Formula, System, Method, Remark, Electron-impact ionisation rate coefficient for Maxwellian electrons at kT = 2 eV [m³/s], Electron-impact ionisation rate coefficient for Maxwellian electrons at kT = 3 eV [m³/s], Electron-impact ionisation rate coefficient for Maxwellian electrons at kT = 5 eV [m³/s], Electron-impact ionisation rate coefficient for Maxwellian electrons at kT = 10 eV [m³/s]
gaseous InH2Br, name: bromodihydridoindium, binary-encounter-Bethe (BEB) theory on Hartree-Fock orbitals with an ωB97M-V threshold, not checked against measurements, 3e-16, 2.5e-15, 1.5e-14, 7.2e-14
gaseous HfCp2Br, name: bromobis(cyclopentadienyl)hafnium, binary-encounter-Bethe (BEB) theory on Hartree-Fock orbitals with an ωB97M-V threshold, not checked against measurements; Hartree-Fock's electronic state may differ from DFT's, 2.1e-15, 1.1e-14, 5.5e-14, 2.4e-13